Calculations on MgLa2O4 [I4/mmm] (+1.6% biaxial strain parallel to (001), zero out-of-plane strain) with r2SCAN yield a strain energy of 6.259 meV/atom and a direction-averaged in-plane stress σ_ip (positive for tension) of 4.783 GPa.

Calculations on Ta2WMoS8 [Cm] with r2SCAN yield a density of states within about 0.4 eV of the Fermi energy of 0.370 states/eV per atom.

Calculations on a sheet of GeTe with PBEsol yield an EA of 3.46 eV.

With PBE+D3(BJ), we obtain for MgZn2Te3 [P6_3mc] (lattice fixed to that of CdZn2Te3) a computed lowest direct band-gap energy E_dir of 1.392 eV.

Calculations on an atomically thin sheet of MoZrSe4 with LDA (VWN) yield a computed bandgap energy of 0.00 eV.

Calculations on PbCdSiTe4 [R3m] with rev-vdW-DF2 yield a density of states within about 0.2 eV of the Fermi energy of 0.600 states/eV per atom.

With rev-vdW-DF2, we obtain for ScGe2SbTe5 [P3m1] (biaxial ε_∥ = -0.75%, (0001) plane) (remark: doubtful) an electron effective mass m* of 0.46 mₑ.

With Stillinger-Weber (force field), we obtain for an atomically thin sheet of MoSSe (in-plane ε_xx = ε_yy = -3%) a lowest ω_opt(Γ) (< 0 if imaginary) of 134.8 1/cm.

Calculations on ZrMoN2 [P-3m1] (uniaxial ε_[0001] = +2%, ε_⊥ = 0) with PBEsol yield a density of states within about 0.2 eV of the Fermi energy of 0.297 states/eV per atom, a strain energy of 9.228 meV/atom and a uniaxial tensile stress (negative in compression) of 13.65 GPa.

With Stillinger-Weber (force field), we obtain for HgZnSTe [P-4m2] a VRH shear modulus G of 22.59 GPa, a polycrystalline Young's modulus (Hill) of 60.95 GPa, an elastic tensor component C11 of 99.04 GPa, an elastic tensor component C12 of 48.13 GPa, an elastic tensor component C13 of 56.02 GPa and an elastic tensor component C33 of 86.88 GPa.

Calculations on MnSe [P6_3/mmc] (-0.5% uniaxial strain parallel to [0001]) with r2SCAN (remark: without LO-TO splitting) yield a highest Γ-point phonon frequency of 219 1/cm.

With r2SCAN, we obtain for PtBiSb [R3] (biaxial ε_∥ = -1%, (0001) plane) a cell volume per atom of 24.1 Å³ per atom.

With LDA, we obtain for Bi2FeAlO6 [R3] (biaxial ε_∥ = +0.75%, (0001) plane) a maximum site-projected spin moment of 4.085 μ_B.

With r2SCAN, we obtain for CeIr5 [P6/mmm] (pressurized to 5 GPa) a density of states within about 0.2 eV of the Fermi energy of 1.099 states/eV per atom.

Calculations on PbSi5N8 [F-43m] with WC yield a computed bandgap energy of 2.25 eV.

Calculations on alpha-quartz SiO2 [P3_221] with PBEsol yield a lowest ω_opt(Γ) (< 0 if imaginary) of 121.3 1/cm, an orientationally averaged electronic relative permittivity ε_r,∞ of 2.481, a zero-frequency electronic refractive index (directional average) of 1.575 and an optical birefringence (extraordinary minus ordinary) of 0.010. In experiments on it, the electronic permittivity is 2.4 (α-quartz), the refractive index is 1.553 (quartz, at 589.3 nm, 293 K) and the size of the birefringence is 0.0091 (quartz, single crystal, at 589 nm, positive uniaxial).

Calculations on MgCdCu2O4 [P4mm] (at 5 GPa) with LAK yield a density of states within about 0.2 eV of the Fermi energy of 0.235 states/eV per atom.

With PBE, we obtain for TaGeC2 [P3m1] a computed bandgap energy of 0.00 eV.

With PBE, we obtain for LaIr3Ge2 [P6/mmm] (+3% uniaxial strain along [1-100]) a lowest ω_opt(Γ) (< 0 if imaginary) of 37.49 1/cm.

With r2SCAN, we obtain for a sheet of GaI3 an EA of 4.68 eV.

Calculations on BaVO2S [Pmm2] (+1.5% uniaxial strain parallel to [010]) with PBE yield a cell volume per atom of 17.8 Å³ per atom.

With PBEsol, we obtain for Hf2TiVN4 [P4mm] an E_form of -1.73 eV/atom.

With PBEsol, we obtain for Zr2NbCN2 [Pm] a density of states within about 0.2 eV of the Fermi energy of 0.538 states/eV per atom.

With LDA, we obtain for SbNbTe4 [P-6m2] a density of states within about 0.2 eV of the Fermi energy of 0.876 states/eV per atom.